DFT results

DD-PBE0 on HSE06 geometries predicts that W on Ge's site in diamond-cubic Ge in Fd-3m (at the measured lattice, charge 0, spin 1, about Td symmetry, nucleus: Ge with 4 Ge at 2.45 Å, 4.03 Å from the atom with the most spin, mean of 12 alike) (remark: the isotropic part lacks core polarization) has an isotropic ⁷³Ge hyperfine constant of -8.13 MHz and a uniaxial part (A∥ − A$_{iso}$)/2 of the Ge-73 hyperfine tensor of -0.43 MHz.